When CaB4O7 (Pmn2_1) is calculated with r²SCAN, the electron mass (along a) is 1.5 m_e, the electron mass (along c) is 2.2 m_e and the electron mass (along b) is 4.1 m_e.

When C12H9ClN2O4 (P-1) is calculated with r²SCAN+rVV10, the electron mass (at 18° from [110]) is 2.2 m_e, the electron mass (at 18° from the normal to the ab plane) is 6.2 m_e and the electron mass (at 27° from a) is 33 m_e.